Simulation summary

## orthorhombic SrCuSn₂ (Cmcm, #63), (001) facet, 4.5 Å film
PBEsol results
⟨d_NN⟩: 2.726 Å
distance between the top and bottom atomic planes of the slab: 2.406 Å
minimum nearest-neighbour distance: 2.550 Å

## tetragonal CaPd₄Sn₂ (I4/mcm, #140), (101) facet, 11.6 Å film
r2SCAN results
⟨d_NN⟩: 2.693 Å
distance between the top and bottom atomic planes of the slab: 10.99 Å
minimum nearest-neighbour distance: 2.620 Å

## rhombohedral ordered In₀.₂Ga₀.₈P₀.₄Sb₀.₆ (R3m, #160), (11-20) facet, 8.4 Å film
r2SCAN results
⟨d_NN⟩: 2.480 Å
distance between the top and bottom atomic planes of the slab: 7.181 Å
minimum nearest-neighbour distance: 2.315 Å

## orthorhombic HgZn₂S₂Te (Imm2, #44), (100) facet, 8.0 Å film
HSE06 results
⟨d_NN⟩: 2.396 Å
distance between the top and bottom atomic planes of the slab: 7.039 Å
minimum nearest-neighbour distance: 2.282 Å

## tetragonal Ba₂InO₃F (P4/nmm, #129), (100) facet, 4.2 Å film
r2SCAN results
⟨d_NN⟩: 2.312 Å
distance between the top and bottom atomic planes of the slab: 2.320 Å
minimum nearest-neighbour distance: 2.084 Å

## tetragonal NaAg₂Cl₃ (I4/mmm, #139), (110) facet, 11.0 Å film
HSE06 results
⟨d_NN⟩: 2.766 Å
distance between the top and bottom atomic planes of the slab: 8.553 Å
minimum nearest-neighbour distance: 2.740 Å

## rutile tin(IV) oxide, (101) facet, 13.3 Å film
HSE06 results
⟨d_NN⟩: 2.026 Å
distance between the top and bottom atomic planes of the slab: 12.24 Å
minimum nearest-neighbour distance: 1.959 Å

## tetragonal LaRu₂Sb₂ (I4/mmm, #139), (101) facet, 12.3 Å film
r2SCAN results
⟨d_NN⟩: 2.659 Å
distance between the top and bottom atomic planes of the slab: 11.64 Å
minimum nearest-neighbour distance: 2.519 Å

## orthorhombic ordered Ga₀.₂Al₀.₈P₀.₂Sb₀.₈ (Imm2, #44), (100) facet, 6.4 Å film
HSE06 results
⟨d_NN⟩: 2.536 Å
distance between the top and bottom atomic planes of the slab: 4.919 Å
minimum nearest-neighbour distance: 2.324 Å

## rhombohedral Sn₂HfSiO₆ (R3, #146), ultrathin sheet, 4 layers
r²SCAN+rVV10 results
⟨d_NN⟩: 1.896 Å
thickness d from the bottommost to the topmost atom: 24.81 Å
mean interlayer spacing ⟨d⟩: 6.826 Å

## tetragonal RbCl₂ (I4/mmm, #139), (100) facet, 4.5 Å film
HSE06 results
⟨d_NN⟩: 2.699 Å
distance between the top and bottom atomic planes of the slab: 2.458 Å
minimum nearest-neighbour distance: 2.046 Å

## rhombohedral VSn₂Se₆ (R-3, #148), ultrathin sheet, 2 layers
r²SCAN+D3(BJ) results
remark: not the ground state; doubtful
⟨d_NN⟩: 2.534 Å
thickness d from the bottommost to the topmost atom: 8.937 Å
mean interlayer spacing ⟨d⟩: 5.937 Å

## Sc2Au4ZnGa (R-3m), (11-20) surface, 9.2 Å film
r2SCAN results
⟨d_NN⟩: 2.703 Å
distance between the top and bottom atomic planes of the slab: 7.760 Å
minimum nearest-neighbour distance: 2.620 Å

## RhPt8Al2 (C2/m), (100) surface, 13.3 Å film
r2SCAN results
⟨d_NN⟩: 2.588 Å
distance between the top and bottom atomic planes of the slab: 12.01 Å
minimum nearest-neighbour distance: 2.493 Å

## Cd2OS (I-42d), (110) surface, 3.9 Å film
HSE06 results
⟨d_NN⟩: 2.213 Å
distance between the top and bottom atomic planes of the slab: 2.876 Å
minimum nearest-neighbour distance: 2.140 Å

## orthorhombic ordered Na₀.₈Li₀.₂I (Immm, #71), (100) facet, 8.9 Å film
HSE06 results
⟨d_NN⟩: 2.972 Å
distance between the top and bottom atomic planes of the slab: 7.070 Å
minimum nearest-neighbour distance: 2.708 Å

## trigonal Li₃CeSb₂ (P-3m1, #164), (10-10) facet, 11.8 Å film
PBEsol results
⟨d_NN⟩: 2.779 Å
distance between the top and bottom atomic planes of the slab: 10.77 Å
minimum nearest-neighbour distance: 2.663 Å

## rhombohedral PtPd₂Ni₄ (R3m, #160), (11-20) facet, 4.0 Å film
r2SCAN results
⟨d_NN⟩: 2.460 Å
distance between the top and bottom atomic planes of the slab: 2.692 Å
minimum nearest-neighbour distance: 2.235 Å

## rhombohedral K₃LaBr₆ (R-3, #148), (11-20) facet, 4.1 Å film
HSE06 results
⟨d_NN⟩: 2.972 Å
distance between the top and bottom atomic planes of the slab: 3.072 Å
minimum nearest-neighbour distance: 2.822 Å

## orthorhombic HfTi₂C (Cmmm, #65), (100) facet, 4.6 Å film
r2SCAN results
⟨d_NN⟩: 2.129 Å
distance between the top and bottom atomic planes of the slab: 2.678 Å
minimum nearest-neighbour distance: 2.082 Å

## SrCuZnGe₂, thin (100)-oriented layer, about 9 Å thick (on the ordered crystal's own axes), with Ag for the outermost Zn
PBEsol results
⟨d_NN⟩: 2.612 Å
thickness d from the bottommost to the topmost atom: 6.851 Å
distance from a substituent to the closest unsubstituted atom of the slab: 2.600 Å

## hexagonal ZrV₂ (P6₃/mmc, #194), (10-10) facet, 13.4 Å film
r2SCAN results
⟨d_NN⟩: 2.646 Å
distance between the top and bottom atomic planes of the slab: 12.03 Å
minimum nearest-neighbour distance: 2.407 Å

## tetragonal YbPb (P4/mmm, #123), (101) facet, 11.0 Å film
r2SCAN results
remark: doubtful
⟨d_NN⟩: 3.338 Å
distance between the top and bottom atomic planes of the slab: 8.573 Å
minimum nearest-neighbour distance: 3.327 Å

## monoclinic TiTa₂Nb₆ (C2/m, #12), (001) facet, 10.0 Å film
r2SCAN results
⟨d_NN⟩: 2.718 Å
distance between the top and bottom atomic planes of the slab: 8.875 Å
minimum nearest-neighbour distance: 2.591 Å